{"formula": "amorphous SiO2 with 4.1 OH per nm²", "case": "C atom (in C4H11OSi; bonded to 3 H and Si; one of 2 alike) of the adsorbed product of the step O-H* + SiMe3(OEt) → O-SiMe2(OEt)* + CH4, coverage 0.69 per nm²", "xc": "HSE06 ΔSCF on r2SCAN+rVV10 geometries", "remark": "not checked against measurements; one small patch, and a learned potential made the glass; the surface is metastable, as it has a lower form; the product may have lower forms", "core-level C 1s binding-energy shift (relative to C bonded to 3 H and Si in gaseous SiMe3(OEt)) [eV]": 0.06}